Computed values

Q: What does HSE06 hybrid DFT give for Ru on Zr's site in monoclinic ZrO2 (P21/c) (charge -3, spin 1/2, about C1 symmetry, nucleus: Zr with 7 O at 1.98 to 2.30 Å, 3.65 Å from the atom with the most spin) (remark: not checked against measurements; this charge is never the stable one; the sign means little, as η is near 1)?
A: The ⁹¹Zr nuclear quadrupole coupling constant (NQCC) is -35.1 MHz and the quadrupolar asymmetry parameter ηQ is 0.98.